Calculations on the (110) surface of Hf4PdCu in P4/mmm (6.7 Å film) with r2SCAN meta-GGA yield a work function Φ of 3.90 eV.

With r2SCAN meta-GGA, we obtain for Hf3S in I-4 a calculated density of 12.58 g/cm^3, a mean distance to the closest neighbouring atom of 2.641 Å, a unit-cell parameter a of 10.75 Å, a c of 5.190 Å and an average distance from S to its 9 nearest neighbors of 2.744 Å.